Ta3As5 (space group Pmmm), at a pressure of 8 GPa / SCAN / density of states within about 0.2 eV of the Fermi energy 0.513 states/eV per atom
Hf3C2 (space group P63/mmc), at a pressure of 6 GPa / rVV10 / density of states within about 0.2 eV of the Fermi energy 0.261 states/eV per atom
Ta2Se (space group P4/nmm) / PBE+D3(BJ) / density of states within about 0.2 eV of the Fermi energy 0.557 states/eV per atom
V3S4Se2 (space group P-3m1) / PBE+D3(BJ) (remark: doubtful) / density of states within about 0.2 eV of the Fermi energy 0.663 states/eV per atom
SnAgAu2 (space group P-6m2), (0001) plane strained biaxially by -2% / DFT (PBE) / density of states within about 0.2 eV of the Fermi energy 0.421 states/eV per atom
Sn2CuAuNi4 (space group Amm2), uniaxially strained by +1% along [100], zero transverse strain / WC / density of states within about 0.2 eV of the Fermi energy 0.596 states/eV per atom
W2IrNi (space group Pmmm), on the lattice of W2CoNi / DFT (PBE) / density of states within about 0.2 eV of the Fermi energy 0.637 states/eV per atom / average v_F 4.128 10⁵ m/s / ħω_p (directional average) 5.572 eV / ⟨ρλ⟩ (orientational average) 9.220 10⁻¹⁶ Ω m²
Sn2Ag3Au3 (space group Pm), sheared by +4.5% between the [001] and [010] axes / DFT (PBEsol) (remark: doubtful) / density of states within about 0.2 eV of the Fermi energy 0.310 states/eV per atom